Computed values

PbGe3 in P63mc, Sb incorporated on the Pb sublattice, sublattice concentration 1/8; DFT-PBEsol; a-axis lattice constant: 4.215 Å; c-axis lattice parameter: 13.99 Å; mean distance between the dopant and its 4 nearest neighbours: 2.668 Å; relative variation of the volume per atom: -0.165 %
Ti6Pt7Al16 in Fm-3m, Cd incorporated on the Al sublattice (12-fold site), sublattice concentration 1/16; DFT-PBE; a-axis lattice constant: 12.31 Å; mean distance between the dopant and its 12 nearest neighbours: 2.852 Å; relative variation of the volume per atom: 1.782 %
Sr2HfTiO6 in I4/m; DFT (LDA); a-axis lattice constant: 5.543 Å; c-axis lattice parameter: 7.991 Å; calculated density: 6.731 g/cm^3; mean NN distance: 2.076 Å; shortest nearest-neighbor distance: 1.941 Å
SiO2 in P1, Ag substituting for Si (site 4 of 4), 1 in 8; DFT-PBE; a-axis lattice constant: 5.195 Å; b: 7.002 Å; c-axis lattice parameter: 7.002 Å; mean distance between the dopant and its 4 nearest neighbours: 2.036 Å; relative variation of the volume per atom: -2.271 %
BaZrO3 in Cmmm, N incorporated on the O sublattice (site 2 of 2), doped with 4.17% nitrogen and biaxially strained by +0.8% in the (110) plane; DFT-PBE; a-axis lattice constant: 5.953 Å; b: 6.027 Å; c-axis lattice parameter: 4.262 Å; mean distance between the dopant and its 2 nearest neighbours: 2.165 Å; relative variation of the volume per atom: 0.097 %
SnSi2Ge3 in P3m1, As incorporated on the Ge sublattice (next to 4 Si), sublattice concentration 1/12; DFT-PBE; a-axis lattice constant: 4.120 Å; c-axis lattice parameter: 10.04 Å; mean distance between the dopant and its 4 nearest neighbours: 2.522 Å; relative variation of the volume per atom: 0.564 %
TaNbO5 in P1, Mo substituting for Nb, 1 in 4; DFT-PBE; a-axis lattice constant: 3.869 Å; b: 3.953 Å; c-axis lattice parameter: 6.770 Å; mean distance between the dopant and its 6 nearest neighbours: 1.988 Å; relative variation of the volume per atom: -0.289 %
LiGe2N3 in Cmc21, Al incorporated on the Ge sublattice, sublattice concentration 1/12; DFT-r2SCAN; a-axis lattice constant: 9.554 Å; b: 5.529 Å; c-axis lattice parameter: 5.049 Å; mean distance between the dopant and its 4 nearest neighbours: 1.863 Å; relative variation of the volume per atom: 0.455 %
Zn5S4Se in R3m, Cl incorporated on the S sublattice (site 2 of 4), 6.25% Cl-doped; DFT-PBEsol; a-axis lattice constant: 3.857 Å; c-axis lattice parameter: 46.95 Å; mean distance between the dopant and its 4 nearest neighbours: 2.564 Å; relative variation of the volume per atom: 1.525 %
AlB2-type TiB2 in P6/mmm; DFT-PBEsol; a-axis lattice constant: 3.018 Å; c-axis lattice parameter: 3.185 Å; calculated density: 4.592 g/cm^3; mean NN distance: 1.949 Å; average distance d_avg from Ti to the 12 nearest atoms: 2.361 Å; vs experimental value: a = 3.028, c = 3.228 Å, density 4520 kg/m³ (hexagonal)
ScInN2, slab cut parallel to the (11-20) plane, thickness ≈ 8 Å, indexed as {110} in the underlying cubic cell; DFT-PBEsol; a-axis lattice constant: 5.519 Å; b: 5.632 Å; mean NN distance: 2.171 Å; distance between the outermost atomic planes: 6.429 Å
CuZn3 in P63/mmc; DFT-PBE; a-axis lattice constant: 5.444 Å; c-axis lattice parameter: 4.267 Å; calculated density: 7.875 g/cm^3; mean NN distance: 2.634 Å; shortest nearest-neighbor distance: 2.634 Å
Ge3Si3N8 in Pm, Al substituting for Ge (site 3 of 3), 1 in 6; DFT-PBE; a-axis lattice constant: 7.920 Å; b: 3.025 Å; c-axis lattice parameter: 7.940 Å; mean distance between the dopant and its 4 nearest neighbours: 1.841 Å; relative variation of the volume per atom: 0.159 %
Ga3AlAs4 in Cm; DFT-PBE; a-axis lattice constant: 15.10 Å; b: 4.064 Å; c-axis lattice parameter: 7.037 Å
KYF4 in R-3m, Na incorporated on the K sublattice, sublattice concentration 1/4; DFT-PBE; a-axis lattice constant: 4.011 Å; c-axis lattice parameter: 20.62 Å; mean distance between the dopant and its 6 nearest neighbours: 2.486 Å; relative variation of the volume per atom: -3.170 %
Ti3C2Si in P63/mmc, N incorporated on the C sublattice, 8.33% N-doped; DFT-r2SCAN; a-axis lattice constant: 3.063 Å; c-axis lattice parameter: 17.68 Å; mean distance between the dopant and its 6 nearest neighbours: 2.128 Å; relative variation of the volume per atom: -0.573 %